## Ru substituting for Ni at the (111) twin boundary in MnP-type NiSi, one solute atom per 1.14 nm²
PBEsol results
remark: not checked against measurements
E_seg,min (from a substitutional site in bulk NiSi, negative if bound): -0.35 eV